Mo₃BN₅ [Cm, No. 8] by DFT (r2SCAN) → density 6.25 g/cm³, energy above competing phases 72 meV/atom, cohesive energy 5.90 eV/atom, states at Fermi level 0.18 per eV per atom
yttrium monocarbide (YC) [Pccn, No. 56] by r2SCAN+rVV10 → density 4.93 g/cm³, energy above competing phases 38 meV/atom, cohesive energy 6.47 eV/atom, states at Fermi level 0.38 per eV per atom
Ta₂Ir₅Si [I4/mmm, No. 139] by DFT (r2SCAN) → density 18.78 g/cm³, energy above competing phases 136 meV/atom, cohesive energy 7.67 eV/atom, states at Fermi level 0.40 per eV per atom
LiFe₃Mo₂O₈ [C2/m, No. 12] by r2SCAN+U → density 5.30 g/cm³, energy above competing phases 15 meV/atom